DFT results

| compound | symmetry | theory | result |
|---|---|---|---|
| HgTlRbCl6 | #149 | r2SCAN+rVV10 | effective mass of holes in the a–b plane 8.0 m0; hole effective mass along the c axis 24 m0 |
| C12H8CoN2O6 | #15 | r2SCAN+rVV10 | hole effective mass along [010] 37 m0 |
| VS2Br2 | C2/m | r2SCAN+rVV10 | hole effective mass along [010] 3.1 m0; hole effective mass at 9° from the normal to the bc plane 4.4 m0; hole effective mass at 9° from the c axis 18 m0 |
| La2Mo2O9 | P1 | DFT (r2SCAN) | hole effective mass at 2° from the a axis 1.3 m0; hole effective mass mh* at 10° from [010] 15 m0; hole effective mass at 10° from the normal to the ab plane 21 m0 |
| RuURbO6 | #74 | DFT (r2SCAN) | m*h,a 0.65 m0; hole effective mass along the c axis 5.3 m0; hole effective mass along [010] 8.2 m0 |
| FrSeO2F | P21/m | DFT (r2SCAN) | hole effective mass at 19° from the c axis 3.6 m0; hole effective mass at 19° from the normal to the bc plane 5.8 m0; hole effective mass along [010] 9.0 m0 |
| Rb2BrF | #129 | r2SCAN+rVV10 | effective mass of holes in the a–b plane 5.4 m0; hole effective mass along the c axis 6.0 m0 |
| Na2Ni2PtO6 | C2/m | r2SCAN+U | hole effective mass at 15° from the a axis 3.1 m0; hole effective mass along [010] 6.7 m0; hole effective mass at 15° from the normal to the ab plane 8.0 m0 |
| LiCsB2Br8 | #148 | r2SCAN+rVV10 | effective mass of holes in the a–b plane 5.7 m0; hole effective mass along the c axis 4.3 m0 |
| SrP2O6 | #15 | DFT (r2SCAN) | hole effective mass at 3° from the a axis 3.2 m0; hole effective mass at 3° from the normal to the ab plane 8.6 m0; hole effective mass along [010] 40 m0 |
| VCeO4F | #12 | DFT (r2SCAN) | hole effective mass at 4° from the normal to the ab plane 2.0 m0; hole effective mass at 4° from the a axis 3.5 m0; hole effective mass along [010] 17 m0 |
| DySm3Tl4S8 | #166 | r2SCAN+rVV10 | effective mass of holes in the a–b plane 0.54 m0; hole effective mass along the c axis 0.21 m0 |
| InGa3Se4 | P63mc | r2SCAN+rVV10 | effective mass of holes in the a–b plane 1.8 m0; hole effective mass along the c axis 0.15 m0 |
| In2Zn3O6 | #1 | DFT (r2SCAN) | hole effective mass at 21° from the a axis 1.5 m0; hole mass along an axis tilted 20° from [110] 1.6 m0; hole effective mass mh* normal to the (001) plane 12 m0 |
| Cs2KAlAs2 | Ibam | r2SCAN+rVV10 | hole effective mass along the c axis 0.66 m0; m*h,a 0.91 m0; hole effective mass along [010] 6.9 m0 |
| NaGdS2O8 | #11 | DFT (r2SCAN) | hole effective mass at 2° from the a axis 2.1 m0; hole effective mass at 2° from the normal to the ab plane 24 m0 |
| Al2CdBr6Cl2 | #147 | r2SCAN+rVV10 | effective mass of holes in the a–b plane 7.6 m0; hole effective mass along the c axis 4.4 m0 |
| CrInNa2Se4 | #10 | DFT (r2SCAN) | hole effective mass along [010] 0.30 m0; hole effective mass at 16° from the a axis 7.2 m0; hole effective mass at 16° from the normal to the ab plane 13 m0 |
| C6H8I4N4Pb | C2/c | r2SCAN+rVV10 | hole effective mass along [010] 0.21 m0; m*h,a 0.28 m0 |
| ordered Cs0.5K0.5Cl | #166 | r2SCAN+rVV10 | effective mass of holes in the a–b plane 4.9 m0; hole effective mass along the c axis 3.8 m0 |
| C6H6CuN2O4 | C2/c | r2SCAN+rVV10 | hole effective mass at 6° from the c axis 8.6 m0; hole effective mass at 6° from the normal to the bc plane 11 m0; hole effective mass along [010] 14 m0 |
| KCr(SeO4)2 | C2/m | DFT (r2SCAN) | m*h,a 3.7 m0; hole effective mass along [010] 8.5 m0 |
| NpRh2Li3Se6 | #12 | DFT (r2SCAN) | hole effective mass along [010] 2.2 m0; hole effective mass at 3° from the a axis 2.2 m0; hole effective mass at 3° from the normal to the ab plane 9.7 m0 |
| BaTe2 | Pnma | r2SCAN+rVV10 | hole effective mass along [010] 0.21 m0; hole effective mass along the c axis 0.88 m0; m*h,a 1.1 m0 |
| Mn2CrSi6 | #21 | DFT (r2SCAN) | hole effective mass along [010] 1.2 m0; m*h,a 2.0 m0; hole effective mass along the c axis 8.8 m0 |
| CdAg2GeTeSe3 | #8 | r2SCAN+rVV10 | hole effective mass along [010] 0.19 m0; hole effective mass at 9° from the normal to the ab plane 0.90 m0; hole effective mass at 9° from the a axis 6.5 m0 |
| TlKH2Cl4 | #97 | DFT (r2SCAN) | effective mass of holes in the a–b plane 0.98 m0; hole effective mass along the c axis 0.59 m0 |
| AgSrP2O7 | #14 | DFT (r2SCAN) | hole effective mass along [010] 16 m0; m*h,a 26 m0 |
| Pa2LiKS6 | #146 | r2SCAN+rVV10 | effective mass of holes in the a–b plane 3.9 m0; hole effective mass along the c axis 2.0 m0 |
| CrHgBr3 | #148 | r2SCAN+U+rVV10 | effective mass of holes in the a–b plane 0.44 m0; hole effective mass along the c axis 7.6 m0 |
| CsDySiS4 | P212121 | r2SCAN+rVV10 | hole effective mass along [010] 0.98 m0; m*h,a 3.0 m0 |
| Al2Y6SiS14 | #143 | DFT (r2SCAN) | effective mass of holes in the a–b plane 1.9 m0; hole effective mass along the c axis 9.3 m0 |